Simulation summary

BaSrNiWO$_6$ (space group F$\bar{4}$3m), +1.6% [001] uniaxial strain, lateral dimensions fixed by PBEsol => maximum local spin moment 1.581 Bohr magnetons, energy relative to the unstrained structure 2.058 meV per atom, uniaxial stress (tension positive) 3.584 GPa
zinc-blende Si$_{0.5}$Ge$_{0.5}$ by Tersoff (force field) => V/N 21.3 A^3/atom
NbAlMn<sub>2</sub>S<sub>6</sub> (space group R3) by PBE => ΔE$_f$ -0.77 eV atom⁻¹
Ga$_4$Te$_2$SeS (space group P3m1), P3m1 site ordering, fraction of unlike pairs = 25% by PET-MAD-S 1.6+D3(BJ) (machine-learned potential) => V/N 26.5 A^3/atom
Y$_2$Sc$_2$GaN$_5$ (space group I4/mmm), fixed Y$_2$Sc$_2$InN$_5$ cell by PBE => mean nearest-neighbour distance 2.211 Å, mean distance between the gallium site and the 6 closest atoms 2.284 Å
Ga2SeS, sheet, +2% biaxial strain in its plane by r2SCAN (remark: doubtful) => electron affinity χ 3.99 eV
PbBi2Se4, sheet, +3% uniaxial strain in its plane, at right angles to a shortest lattice vector, other dimensions held by SCAN => calculated lowest direct band-gap energy E$_{dir}$ 1.292 eV
Al3B5N8 (space group Pm) by HSE06@PBE => calculated lowest direct band-gap energy E$_{dir}$ 3.312 eV
Pb$_3$Si$_3$N$_8$ (space group R3) by PET-MAD-S 1.6 (machine-learned potential) => min. optical phonon freq. at Γ (imag. as negative) 64.14 cm-1
InScNP (space group P3m1), +1.5% biaxial strain parallel to (0001) by HSE06 => calculated energy band gap 1.71 eV
Cs2AgYBr6 (space group P4/mmm) by PBEsol => V/N 35.3 A^3/atom
Nb$_5$V$_2$C$_3$N$_4$ (space group Imm2) by PBEsol => near-Fermi-level density of states (DOS, window half-width ≈ 0.4 eV) 0.542 states/eV per atom